According to PBE+D4, a 2D sheet of LaI₃ (R-3, no. 148) (2-layer-thick film) has a valence band maximum below the vacuum level of 6.76 eV.
At the DFT-HSE06 level, zinc-blende CuCl shows a theoretical bandgap of 2.43 eV. Experiment gives it a band gap of 3.4 eV (direct).
At the DFT-r2SCAN level, the (001) C54 TiSi₂ surface (Fddd, no. 70) (slab thickness = 6.4 Å) shows a DOS within ~0.2 eV of E_F of 0.840 states/eV per atom.
According to revTPSS, Hg substituting for Ga in Pt6GaBi (P4/mmm) (1 in 4) has a DOS within ~0.4 eV of E_F of 0.510 states/eV per atom.
According to DFT-PBE, a neutral Te_Pt center in PdPtTe₂ (P-3m1, no. 164) (36-atom supercell) has a DOS within ~0.4 eV of E_F of 0.493 states/eV per atom.
At the MACE-MPA-0+D3(BJ) (machine-learned potential) level, a 2D sheet of berndtite (SnS₂) (P-3m1, no. 164) (thickness 1 layer) shows a ΔH_f of -0.46 eV per atom.
At the rev-vdW-DF2 level, SnGeS2 (Pmc21) shows a direction-averaged hole mass m_h (harmonic mean) of 0.791 m_0.
At the HSE06@PBE level, the (11-20) rhombohedral CsGeCl₃ surface (R3m, no. 160) (slab thickness = 7.7 Å) shows a theoretical E_g^dir of 4.120 eV.
At the DFT-PBE level, the (001) Fe surface (Fd-3m, no. 227) (slab thickness = 4.4 Å) shows a DOS within ~0.2 eV of E_F of 1.212 states/eV per atom, a spin polarisation in the vicinity of the Fermi level of -39.01 % and a largest local spin magnetic moment μ_spin of 2.899 Bohr magnetons.
According to DFT-r2SCAN, a neutral V_Os center in RuB2-type OsB₂ (24-atom supercell) has an average outward movement of the atoms coordinating the defect site of -0.079 angstrom and a max. displacement of host atoms of 0.127 angstrom.
At the PET-OMAD-S (machine-learned potential) level, a Cl_S center (site 5 of 8) in Ti₂WMoS₈ (P3m1, no. 156) (1 out of 24) (remark: doubtful: it includes the strain energy of another functional's geometry) shows a substitution energy of 0.93 eV.
At the PET-MAD-S 1.6 (machine-learned potential) level, BN (Fmm2, no. 42) (remark: doubtful: it includes the strain energy of another functional's geometry) shows a ΔH_f of -1.41 eV per atom. In experiments on BN (hexagonal, P63/mmc), the formation enthalpy is -254.4 kJ/mol, or -1.318 eV/atom (298 K).